{"compound": "Sr2Pt4AgSi3", "space_group": "P-4m2", "method": "r2SCAN meta-GGA", "absorption of a small sphere in water (400 to 700 nm) [μm²/μm³]": 25, "absorption of a small sphere in water (700 to 1350 nm) [μm²/μm³]": 6.6}